Li16Zn8Al16Se37S2 in P1, (1-11) surface
functional: r²SCAN+rVV10
surface energy: 0.70 J/m²

(110)-oriented Ti$_{7}$Si$_{16}$TeO$_{48}$ surface in P2
functional: r2SCAN
surface energy: 0.66 J/m²

(100)-oriented MoSi$_{7}$Se$_{8}$S$_{7}$Cl surface in P1
functional: r²SCAN+rVV10
surface energy: 0.12 J/m²

TaWMoAl in Pmmm, (102) surface
functional: r2SCAN
surface energy: 2.93 J/m²

(10$\bar{1}$)-oriented Li$_{2}$Ta$_{5}$Ru$_{3}$Ir$_{3}$Al$_{2}$Sn$_{3}$ surface in C2
functional: r2SCAN
remark: may be polar
surface energy: 2.32 J/m²

Ba$_{2}$PdHfO$_{6}$ (barium palladium hafnium oxide) in Fm$\bar{3}$m, (100) surface
functional: r²SCAN+rVV10
surface energy: 1.65 J/m²

Y$_{4}$Cu$_{2}$Te$_{3}$ (yttrium copper telluride) in P$\bar{3}$m1, (01$\bar{1}$3) surface
functional: r2SCAN
surface energy: 0.69 J/m²

(001)-oriented intermetallic WNiPd surface in Pmmn, without spin polarization
functional: r2SCAN
surface energy: 2.17 J/m²

Pd$_{2}$AlGe (palladium aluminum germanide) in P2$_{1}$, (001) surface
functional: r2SCAN
surface energy: 1.02 J/m²

LiY$_{9}$W$_{4}$O$_{24}$ (lithium yttrium tungsten oxide) in P$\bar{1}$, (001) surface
functional: r2SCAN
surface energy: 1.19 J/m²

BeAl2SiO6 in Pmna, (011) surface
functional: r2SCAN
surface energy: 1.73 J/m²

trigonal TmCu3I6(0001) surface in P-31m
functional: r2SCAN
surface energy: 0.03 J/m²

(210)-oriented Zr$_{6}$GeSb surface in P$\bar{4}$
functional: r2SCAN
surface energy: 1.57 J/m²

(10$\bar{1}$4)-oriented ordered CaTe$_{0.5}$Se$_{0.5}$ surface in R$\bar{3}$m
functional: r²SCAN+rVV10
surface energy: 0.49 J/m²

Na2Zn3O2Se2 in C2/c, (221) surface
functional: r2SCAN
surface energy: 0.44 J/m²

Ba$_{5}$Ir$_{6}$B$_{6}$ (barium iridium boride) in I4/mmm, (001) surface
functional: r²SCAN+rVV10
surface energy: 0.35 J/m²

(10$\bar{1}$1)-oriented skutterudite Co$_{2}$Ge$_{3}$S$_{3}$ surface in R$\bar{3}$, without spin polarization
functional: r2SCAN
surface energy: 1.03 J/m²

PaPt$_{5}$Si (protactinium platinum silicide) in P4/mmm, (001) surface
functional: r2SCAN
surface energy: 1.38 J/m²

Li3CuO3 in P42/mnm, (221) surface
functional: r²SCAN+rVV10
remark: perhaps lowered by a distortion
surface energy: 0.07 J/m²

(331)-oriented ordered MgSe$_{0.75}$S$_{0.25}$ surface in P$\bar{4}$3m
functional: r²SCAN+rVV10
surface energy: 0.82 J/m²

(001)-oriented vanadium(V) oxide surface in Pmmn
functional: r2SCAN
surface energy: 0.13 J/m²

(001)-oriented LiAsTeO$_{6}$ surface in P4$_{2}$nm
functional: r2SCAN
remark: may be polar
surface energy: 1.09 J/m²

(10$\bar{1}$3)-oriented TbNiSiH$_{2}$ surface in P6$_{3}$/mmc, without spin polarization
functional: r2SCAN
surface energy: 1.64 J/m²

(100)-oriented Ba$_{2}$InSb$_{2}$F surface in P4$_{2}$/mcm
functional: r²SCAN+rVV10
remark: may be polar
surface energy: 0.72 J/m²

LaWB$_{4}$ (lanthanum tungsten boride) in Cmmm, (110) surface
functional: r²SCAN+rVV10
surface energy: 2.35 J/m²

NbInSi (niobium indium silicide) in P4/nmm, (001) surface
functional: r2SCAN
surface energy: 0.49 J/m²

(41$\bar{5}$0)-oriented Al$_{14}$As$_{3}$P$_{11}$ surface in P3
functional: r²SCAN+rVV10
surface energy: 1.03 J/m²

Ta2Os4IrGeB2 in P4/mbm, (100) surface
functional: r2SCAN
surface energy: 2.87 J/m²

(102)-oriented BiZnO$_{2}$Cl surface in P4mm
functional: r2SCAN
remark: may be polar
surface energy: 0.66 J/m²

YAl$_{3}$Te$_{6}$ (yttrium aluminum telluride) in P$\bar{3}$1c, (30$\bar{3}$1) surface
functional: r²SCAN+rVV10
surface energy: 0.35 J/m²

Nb3WOs in R-3m, (10-10) surface
functional: r2SCAN
surface energy: 3.07 J/m²

Li4CdTe3 in C2221, (311) surface
functional: r²SCAN+rVV10
surface energy: 0.37 J/m²